DFT results

PBE+D3(BJ) gives a sheet of ZrSSe (space group P6<sub>3</sub>mc) (2 layers) a cleavage energy E<sub>cl</sub> of 0.43 J/m².